1. orthorhombic SrSn2O3 (Pcca): DFT (r2SCAN) total magnetic moment per atom 0.00 μB/atom
2. orthorhombic YF3 (Immm): DFT (r2SCAN) total magnetic moment per atom 0.00 μB/atom
3. tetragonal YZrIn6 (P4/mmm): DFT (r2SCAN) total magnetic moment per atom 0.00 μB/atom
4. CaSi2B2O8 (Pnma): DFT (r2SCAN) total magnetic moment per atom 0.00 μB/atom
5. tetragonal BiGa7(BF4)8 (I-42m): DFT (r2SCAN) (remark: the magnetic order is undecided) total magnetic moment per atom 0.04 μB/atom
6. trigonal LiScSeS (P3m1): r²SCAN+rVV10 total magnetic moment per atom 0.00 μB/atom
7. orthorhombic LaNi (Cmcm): r²SCAN+rVV10 total magnetic moment per atom 0.00 μB/atom
8. GaAlSbAs (R3m): HSE06+D3 total magnetic moment per atom 0.00 μB/atom
9. Dy4Cu3Ga (R-3m): DFT (r2SCAN) (remark: 4f moments left out) total magnetic moment per atom 0.00 μB/atom
10. In3S4 (R-3m): r²SCAN+rVV10 total magnetic moment per atom 0.00 μB/atom
11. La2Zn5In (Cmcm): DFT (r2SCAN) total magnetic moment per atom 0.00 μB/atom
12. ZrPdSn (F-43m): DFT (r2SCAN) total magnetic moment per atom 0.00 μB/atom
13. In7Ga24AsO48 (Cm): B3LYP total magnetic moment per atom 0.00 μB/atom
14. monoclinic Zr5Ti7O24 (Pc): r²SCAN+rVV10 total magnetic moment per atom 0.00 μB/atom
15. Ba3Pt2Sb3 (Cmcm): DFT (r2SCAN) total magnetic moment per atom 0.00 μB/atom
16. cubic Sc6Pd7Al16 (Fm-3m): DFT (r2SCAN) (remark: the magnetic order is undecided) total magnetic moment per atom 0.12 μB/atom